LuSn3 (Pm-3m): theory against experiment

Formation energy. Measurements give -156.5 kJ/mol, or -0.4055 eV/atom (formation enthalpy, e.m.f.). Calculations give -0.267 eV/atom with r²SCAN.